Computed values

| Formula | Space group | Case | Method | Remark | Result |
|---|---|---|---|---|---|
| cubic AlBiO3 | - | at 5 GPa | DFT (PBE) | doubtful | hole mass (harmonic mean over directions) 1.270 m_e |
| ordered Ga0.8In0.2N | R-3m, no. 166 | - | DFT (PBEsol) | doubtful | hole mass (harmonic mean over directions) 0.627 m_e |
| MgHgSe2 | Pm | +1% biaxial strain in the (001) plane | DFT-LDA | - | hole mass (harmonic mean over directions) 0.461 m_e |
| Sr2ScTaO6 | Amm2 | - | r2SCAN meta-GGA | doubtful | hole mass (harmonic mean over directions) 1.465 m_e |
| ordered Hg0.5Zn0.5S | P6_3mc, no. 186 | - | r2SCAN meta-GGA | - | hole mass (harmonic mean over directions) 0.286 m_e |
| smithsonite (ZnCO3) | R-3c, no. 167 | - | DFT-LDA | - | hole mass (harmonic mean over directions) 1.585 m_e |
| Al1 P2 Sc1 | P3m1, no. 156 | on the lattice of GaAlP2 | DFT (PBEsol) | - | hole mass (harmonic mean over directions) 1.951 m_e |
| ordered Sn0.25Si0.75O2 | Cmmm, no. 65 | -1% biaxial strain in the (001) plane | DFT (PBE) | - | hole mass (harmonic mean over directions) 1.367 m_e; energy relative to the unstrained cell 2.602 meV/atom; mean in-plane stress, positive in tension -4.239 GPa |
| ordered Sn0.5Si0.5O2 | Fmmm, no. 69 | on the lattice of GeSiO4 | DFT (PBE) | doubtful | hole mass (harmonic mean over directions) 1.644 m_e |
| In1 O3 Sc1 | R32, no. 155 | -1% biaxial strain in the (0001) plane | DFT (PBE) | doubtful | hole mass (harmonic mean over directions) 1.415 m_e |
| F3 La4 N3 | P2/m, no. 10 | -4.5% biaxial strain in the (001) plane, other dimensions held | DFT (PBE) | - | hole mass (harmonic mean over directions) 1.069 m_e; energy relative to the unstrained cell 46.20 meV/atom; mean in-plane stress, positive in tension -10.12 GPa |
| Au1 Bi1 O2 | P3m1, no. 156 | - | DFT-LDA | - | hole mass (harmonic mean over directions) 1.079 m_e |
| BiVC2 | R3m | - | r²SCAN+rVV10 | - | hole mass (harmonic mean over directions) 0.564 m_e |
| Pb6SeS5 | C2/m | +1.5% biaxial strain in the (010) plane | GLLB-SC | doubtful | hole mass (harmonic mean over directions) 0.191 m_e |
| ordered In1.5Al0.5O3 | R3, no. 146 | -1.2% biaxial strain in the (0001) plane | DFT (PBE) | doubtful | hole mass (harmonic mean over directions) 1.601 m_e |
| beta-Si3N4 | P63/m | +0.75% biaxial strain in the (11-20) plane | SCAN | - | hole mass (harmonic mean over directions) 1.006 m_e |